Simulation summary

- tetragonal (P42/nmc) Hf0.25Zr0.75O2 with Sr on 6.25% of the cation sites and compensating vacancies on 3.12% of the O sites, stress-free, one quasi-random Zr23Hf7Sr2O62 cell: r2SCAN+rVV10 (remark: the tetragonal cell is distorted, and is tetragonal only on average; nearer to cubic than to tetragonal) average effective coordination number of Sr 8.1, average first-shell bond length of Sr 2.530 Å, average effective coordination number of Zr 6.8, average first-shell bond length of Zr 2.154 Å, average effective coordination number of Hf 6.5, average first-shell bond length of Hf 2.127 Å
- Sr-Ta co-doped Pbcn Hf0.5Zr0.5O2 (3.12 cat.% Sr, 6.25 cat.% Ta), fully relaxed Zr15Hf14Ta2SrO64 supercell, one special quasi-random structure: r2SCAN+rVV10 average effective coordination number of Sr 6.0, average first-shell bond length of Sr 2.385 Å, average effective coordination number of O 2.8, average first-shell bond length of O 2.082 Å